DFT results

C5H4N2O3S2 (P-1), at 1 GPa
functional: rVV10
electron effective mass: 2.22 m₀

Zr2VCu3 (P4/mmm)
functional: r2SCAN+rVV10
remark: doubtful: the cells may be in different spin or electronic states, so their differences needn't come from the stated change
density of states within about 0.2 eV of the Fermi energy: 1.047 states/eV per atom